Computed values

formula & symmetry & system & method & calculated band gap E$_{g}$ [eV] \\
\hline
Hf4CN2 & P1 & P1 order with 75% unlike pairs & optPBE-vdW & 0.0 \\